{"formula": "La2H5", "sg": "I41/amd, No. 141", "case": "neutral V(La), 28-atom cell", "xc": "PBEsol", "N(E) within ~0.4 eV of E_F [states/eV per atom]": 0.101}
{"formula": "TiS2", "sg": "P-3m1", "case": "sheet, 2 layers", "xc": "PBE+D3(BJ)", "remark": "doubtful: the average over energy may be far from the value at the Fermi level itself, and can even change the other way", "N(E) within ~0.2 eV of E_F [states/eV per atom]": 0.140}
{"formula": "ordered Cd0.5Zn0.5O(010) surface", "sg": "Cm, No. 8", "case": "8.5 Å film", "xc": "HSE06", "calculated smallest valence-to-conduction band gap at the same k-point [eV]": 2.146}
{"formula": "BiSb3Se2Te4", "sg": "Cm", "case": "sheet, 2 layers", "xc": "PET-MAD-S 1.6+D3(BJ) (machine-learned potential)", "energy of cleavage [J m-2]": 0.35}
{"formula": "cubic ZrZnF6", "case": "neutral V(Zr), 32-atom cell", "xc": "r2SCAN", "net spin magnetic moment per cell [μ_B]": 4, "maximum spin magnetic moment on a single atom [μ_B]": 0.412}
{"formula": "ordered Sn0.5Ge0.5Te(11-20) surface", "sg": "C2/m, No. 12", "case": "6.5 Å film", "xc": "LDA", "remark": "doubtful: it includes the strain energy of another functional's geometry", "γ_surf [J m-2]": 0.64}
{"formula": "Sn4Pt(110) surface", "sg": "Ccce, No. 68", "case": "8.4 Å film", "xc": "PBEsol", "γ_surf [J m-2]": 0.71}
{"formula": "HfWSTe3", "case": "neutral V(W) in a sheet, 36-atom cell", "xc": "PBEsol", "remark": "doubtful", "E_vac − E_F [eV]": 4.90}